DFT results

compound & space group & system & theory & remark & result \\
\hline
Ca$_{5}$Zn$_{4}$Ge & - & (110)-oriented film, ≈10-Å-thick layer with the outermost Ca substituted by Li, indices in the ordered crystal's lattice basis & rev-vdW-DF2 & - & density of states within about 0.2 eV of the Fermi level 0.488 states/eV per atom \\
BaW$_{2}$O$_{6}$ & C2/m, monoclinic & Mn atom occupying a W lattice site (Mn$_{\mathrm{W}}$), 1-in-8 replacement & r²SCAN+rVV10 & doubtful: it includes the strain energy of another functional's geometry & substitution energy -0.5 eV \\
A15 Cr₃Ir & - & Bi incorporated on the Ir sublattice, 1 out of 8 & HSE06 hybrid DFT & - & substitution energy 2.6 eV \\
Y4SnSbSeS & P2/m & - & HSE06 hybrid DFT & - & computed band gap 0.0 eV \\